First-principles data

Y$_{7}$Zn$_{2}$Te$_{2}$ (Imm2)
functional: r2SCAN
average Bader volume of Y: 21.7 Å3
average Bader volume of Zn: 36.9 Å3
average Bader volume of Te: 41.1 Å3

Sc5TiCu4 (P4/mmm)
functional: r2SCAN
shear modulus G: 41.2 GPa
Young's modulus: 107 GPa
Poisson's coefficient ν: 0.29
density: 4.91 g/cc
bulk modulus: 86.8 GPa
universal elastic anisotropy (A$_{U}$): 0.13

Bi$_{3}$O$_{2}$Se$_{3}$ (I4/mmm)
functional: r²SCAN+rVV10
band-gap shift per unit pressure: -11.7 meV/GPa
calculated volume deformation potential of the band gap a$_{V}$: 0.78 eV
calculated derivative of the smallest direct gap with respect to ln V: 0.81 eV
bulk modulus: 66.2 GPa

Cs4PdGe2O7 (P-1)
functional: r2SCAN
avg. Bader charge (Cs): 0.86 e
avg. Bader charge (Pd): 0.75 e
avg. Bader charge (Ge): 2.38 e
avg. Bader charge (O): -1.28 e

PH4At (P4/nmm)
functional: r²SCAN+rVV10
E$_{hull}$: 0.0 meV atom⁻¹
density: 4.26 g/cc
formation energy per atom including spin-orbit coupling: -0.052 eV atom⁻¹

MnFeCoAl (F-43m)
functional: r2SCAN
L* value: 79
CIELAB a* (+ red, − green): -7
b*: 9
colour coordinate C* (CIELAB): 11

SrNi$_{3}$Pd$_{4}$O$_{12}$ (Im-3)
functional: r²SCAN+U
Ni atomic magnetic moment μ(Ni): 1.57 μ_B
Pd atomic magnetic moment μ(Pd): 0.10 μ_B

CuAg$_{3}$Zn$_{12}$ (P4/mmm)
functional: r2SCAN
L* value: 91
CIELAB a* (+ red, − green): 0.00
b*: 0.00
colour coordinate C* (CIELAB): 0.00

CoRhSi (P4/nmm)
functional: r2SCAN
normalized volume derivative of the magnetic moment, (V/M)(dM/dV): 1.24
bulk modulus: 217 GPa

Ag$_{7}$Te$_{6}$F$_{31}$ (P1)
functional: r2SCAN
closest Te–F contact distance: 1.91 angstrom
closest Ag–F contact distance: 2.32 angstrom

Eu$_{2}$Co$_{2}$O$_{2}$SeS (P3m1)
functional: r2SCAN
E$_{f}$: -1.88 eV atom⁻¹

SrPdAlSi$_{2}$ (I-4m2)
functional: r2SCAN
volume-specific absorption cross-section σ$_{abs}$/V of a small sphere in H₂O (400–700 nm): 12 μm²/μm³
volume-specific absorption cross-section σ$_{abs}$/V of a small sphere in H₂O (700–1350 nm): 7.6 μm²/μm³

NaIn2PaSe4 (P2/m)
functional: r²SCAN+rVV10
EFG V$_{zz}$ (Na): -0.26 ×10²¹ V/m²
η of the EFG at Na: 0.40
magnitude of C$_{Q}$(Na): 0.651 MHz
highest-frequency Na NQR line: 0.334 MHz

NaCo(SO4)2 (C2/m)
functional: r²SCAN+U
m$_{e}$* (DOS): 7.7 m_e
effective density of states for electrons at room temperature: 5.4e+20 per cm³
gap to the next-higher conduction band in the same spin channel: 0.51 eV
hole eff. mass: 3.7 m_e
valence-band density-of-states effective mass: 5.3 m_e
effective DOS N$_{v}$ (T = 300 K): 3.1e+20 per cm³

Sc$_{4}$GeAs$_{2}$P (P2/m)
functional: r2SCAN
E$_{f}$: -1.36 eV atom⁻¹

Sr$_{6}$Se$_{5}$S (C2/m)
functional: r²SCAN+rVV10
elastic constant C$_{11}$: 87.7 GPa
elastic constant C$_{12}$: 23.8 GPa
elastic constant C$_{13}$: 32.1 GPa
elastic constant C$_{22}$: 87.7 GPa
elastic constant C$_{23}$: 32.1 GPa
elastic constant C$_{33}$: 79.3 GPa

Sc$_{6}$AgGa$_{3}$ (P2$_{1}$/m)
functional: r2SCAN
total magnetic moment per atom: 0.14 μ_B/atom

Cu$_{3}$TaSe$_{2}$S$_{2}$ (Cmm2)
functional: r²SCAN with spin–orbit coupling
valence-band spin splitting: 3 meV
spin-splitting coefficient α$_{VB}$: 0.10 eV Å
CB spin splitting: 21 meV
spin-splitting coefficient α$_{CB}$: 0.32 eV Å

Li2UPuF8 (I-4)
functional: r²SCAN+U
volume per atom: 13.4 Å³ per atom

Sc2Pd9Cu (P4/mmm)
functional: r2SCAN
wavelength of the reflectance dip: 670 nm
minimum reflectance of the dip: 47 %

Bi$_{2}$MnPd$_{3}$O$_{8}$ (P-1)
functional: r²SCAN+U
remark: metallic, and in good metals electrons carry most of the heat
bulk/shear modulus ratio: 2.06
P-wave velocity V$_{P}$: 4.60 km/s
transverse wave speed c$_{T}$: 2.50 km/s
average sound velocity: 2.79 km/s
Debye temperature: 356 K
κ$_{ph}$,min: 0.99 W/(m K)

C$_{17}$H$_{20}$ClN (P2$_{1}$)
functional: r²SCAN+rVV10
electron effective mass along [010]: 3.1 m_e
effective electron mass at 13° to the ab-plane normal: 3.2 m_e
m$_{e}$* (13° from [100]): 8.5 m_e

C$_{4}$H$_{5}$CdN$_{2}$O$_{4}$P (P2$_{1}$/c)
functional: r²SCAN+rVV10
Cd 4d electron count per atom (filled states): 10
cadmium 4d band centre (filled states only, valence band top at zero): -5.96 eV
C 2p electron count per atom (filled states): 2.8
carbon 2p band centre (filled states only, valence band top at zero): -5.47 eV
P 3p electron count per atom (filled states): 1.3
phosphorus 3p band centre (filled states only, valence band top at zero): -5.34 eV

Ca$_{2}$RuGe$_{2}$ (C2/m)
functional: r2SCAN
Ru 4d electron count per atom (filled states): 7.7
centre of gravity of the occupied Ru 4d states with respect to the Fermi energy: -2.12 eV
Ge 4s electron count per atom (filled states): 1.6
centre of gravity of the occupied Ge 4s states with respect to the Fermi energy: -8.57 eV
Ge 4p electron count per atom (filled states): 3.3
centre of gravity of the occupied Ge 4p states with respect to the Fermi energy: -2.52 eV

D019 YMg$_{3}$ (P6$_{3}$/mmc)
functional: r2SCAN
bare intraband plasma frequency ħω_p: 3.70 eV
smallest principal Drude plasma energy ħω_p: 3.60 eV
first (lowest) plasmon energy: 11.39 eV
quasi-static Q$_{LSPR}$ (−ε$_{1}$/ε$_{2}$) at 633 nm: 0.65
solar absorptance α$_{s}$ (opaque): 35 %
visible light transmittance of a 10 nm film: 32 %

Na$_{2}$CeNpN$_{4}$ (P2/m)
functional: r2SCAN
Np 5f electron count per atom (filled states): 3.8
neptunium 5f band centre (filled states only, valence band top at zero): -1.24 eV
N 2p electron count per atom (filled states): 3.8
nitrogen 2p band centre (filled states only, valence band top at zero): -2.04 eV

SrYMg$_{4}$ (F-43m)
functional: r2SCAN
remark: metallic, and in good metals electrons carry most of the heat
bulk/shear modulus ratio: 1.56
P-wave velocity V$_{P}$: 4.95 km/s
transverse wave speed c$_{T}$: 2.91 km/s
average sound velocity: 3.22 km/s
Debye temperature: 315 K
κ$_{ph}$,min: 0.64 W/(m K)

MgFe2SbO6 (P1)
functional: r²SCAN+U
m$_{h}$* (19° from b): 11 m_e
effective mass of holes in a direction inclined at 20° to [10−1]: 15 m_e

kyawthuite (bismuth antimonate) (C2/c)
functional: r2SCAN
m$_{e}$* (DOS): 1.4 m_e
effective density of states for electrons at room temperature: 4.1e+19 per cm³
energy separation between the two lowest conduction bands: 0.74 eV
hole eff. mass: 2.5 m_e
valence-band density-of-states effective mass: 4.1 m_e
effective DOS N$_{v}$ (T = 300 K): 2.1e+20 per cm³

HfIr4Zn2Sn (P4/mmm)
functional: r2SCAN
E$_{f}$: -0.52 eV atom⁻¹

Rb$_{3}$ZnCl$_{6}$ (Cmc2$_{1}$)
functional: r²SCAN+rVV10
3d-projected local density of states at the Fermi level per eV per zinc atom: 0.00
3p-projected local density of states at the Fermi level per eV per chlorine atom: 0.090

CaZrTeO6 (P-31c)
functional: r2SCAN
effective mass of electrons in the (001) plane: 0.72 m_e
effective electron mass in the c direction: 6.2 m_e